{"formula": "amorphous InGaZnO4 (cooled at 3 K/ps)", "case": "O atom (neighbours Ga at 1.78 Å (which has 4 O), Zn at 2.02 Å (4 O), In at 2.18 Å (5 O); 2.22 Å from the defect) at an O vacancy (charge +2; the missing O was bonded to 2 In and 1 Ga; nearest metals In at 2.5 Å, In at 2.6 Å, Ga at 2.6 Å, Ga at 3.2 Å and Zn at 3.2 Å)", "xc": "r²SCAN ΔSCF", "remark": "not checked against measurements; a learned potential made the glass; without the cell's charged background, about 0.2 eV higher per unit of positive charge", "O 1s XPS binding energy shift vs. the mean over O atoms in the defect-free film [eV]": -0.37}